HfZrCN (P21/m)
functional: TPSS
remark: doubtful: it includes the strain energy of another functional's geometry
relative energy vs. the P2/m ordering with 25% heteroatomic pairs: -0.626 meV per atom